Simulation summary

[PBEsol] SiC: 4H-SiC with 3 O added and 1 C removed, in charge state +2, structure 312794: energy referenced to the starting point = -0.74 eV
[PBEsol] Si: silicon with 1 H added and 2 Si removed, in charge state −1, structure 99f872: energy referenced to the starting point = -0.97 eV
[r²SCAN] Cu: the Cu(111) surface with 2 Cu and 1 Si added, structure bce602: energy referenced to the starting point = -0.24 eV
[PBEsol] TiN: the TiN(001) surface with 3 Al added and 1 N removed, structure c790da: energy referenced to the starting point = 0.26 eV
[r²SCAN] MgO: MgO with 2 B, 1 C and 2 O added, and 2 Mg removed, structure b90fb1: energy referenced to the starting point = -12.40 eV
[r²SCAN] HfO2: polar orthorhombic HfO2 with 1 O, 1 Si, 1 Y and 1 H added, and 2 Hf removed, in charge state −2, structure deeffa: energy referenced to the starting point = -0.63 eV
[PBEsol] GaN: the GaN(10−10) surface with 1 Ga and 4 H added, structure 3e9cea: energy referenced to the starting point = -2.04 eV
[PBEsol] WS2: monolayer WS2 with 3 W removed, structure eb7b40: energy referenced to the starting point = 0.29 eV
[r²SCAN] MoS2: monolayer MoS2 with 1 Cl, 1 N and 1 H added, and 1 S removed, structure a8aef5: energy referenced to the starting point = -6.15 eV
[r²SCAN] SiO2: α-quartz with 3 O added, in charge state −2, structure 07cc50: energy referenced to the starting point = -1.19 eV
[PBEsol] In2O3: In2O3 with 1 F and 2 H added, structure 9334c0: energy referenced to the starting point = 0.11 eV
[PBEsol] GaAs: the GaAs(110) surface with 1 O, 1 S and 2 H added, structure ab40af: energy referenced to the starting point = -1.34 eV